Computed values

a free-standing (111) film of 5 cation layers cut from monoclinic (P21/c) ZrO2, with 4 H2O taken up on each face per 49 Å² cell; r2SCAN+rVV10 (remark: not checked against measurements; sensitive to the arrangement of H; the k-mesh can miss a band edge); electron affinity from the bulk CBM, averaged over both surfaces: 2.26 eV
substrate-free Hf$_{0.5}$Zr$_{0.5}$O$_{2}$ film 3 cation layers thick, cut parallel to the (010) plane of the monoclinic P21/c crystal, Hf and Zr in alternate planes, bare; HSE06 on r2SCAN+rVV10 geometries (remark: not checked against measurements; it may have no barrier to the lower form; only metastable; the k-mesh can miss a band edge); bulk-referenced EA on the higher-vacuum-level side of the slab: 3.24 eV; electron affinity (EA) based on the bulk conduction band edge, on the side where the vacuum level is lower: 2.90 eV
free-standing (01-11) film of 3 cation layers cut from hexagonal (P-3m1) La2O3, indexed on a 3.9 × 3.9 × 6.1 Å cell, bare; one-shot HSE06 on r2SCAN+rVV10 orbitals and geometries (remark: not checked against measurements; the k-mesh can miss a band edge); electron affinity from the bulk CBM, averaged over both surfaces: 0.23 eV
a free-standing (110) film of 8 cation layers cut from polar orthorhombic (Pca21) HfO2, polar axis c, with 1 × (O replaced by 2 F) on each face per 36 Å² cell; HSE06 on r2SCAN+rVV10 geometries (remark: not checked against measurements; the k-mesh can miss a band edge); electron affinity from the bulk CBM, averaged over both surfaces: 3.02 eV
isolated TiO$_{2}$(001) slab of 6 cation layers cleaved from bulk anatase (I41/amd), 2×2 cell, with 3 × (O replaced by NH) on each face per 57 Å² cell; one-shot HSE06 on r2SCAN+rVV10 orbitals and geometries (remark: not checked against measurements; sensitive to the arrangement of H; one-shot gaps come out too wide in this compound; the k-mesh can miss a band edge); electron affinity from the bulk CBM, averaged over both surfaces: 3.44 eV
free-standing (0001)-cut membrane of corundum-structured Ga$_{2}$O$_{3}$ (R$\bar{3}$c) comprising 6 cationic layers, indexed on a 5.0 × 5.0 × 13.4 Å cell, with 2 H2O taken up on each face per 22 Å² cell; r2SCAN+rVV10 (remark: not checked against measurements; some molecules are loosely bound and turn easily; sensitive to the arrangement of H; the k-mesh can miss a band edge); electron affinity from the bulk CBM, averaged over both surfaces: 3.90 eV
(11$\bar{2}$0)-cut slab of B4 (wurtzite, P63mc) ZnO with 14 cationic layers and vacuum on both sides, bare; one-shot HSE06 on r2SCAN+rVV10 orbitals and geometries (remark: not checked against measurements; the k-mesh can miss a band edge); electron affinity from the bulk CBM, averaged over both surfaces: 4.74 eV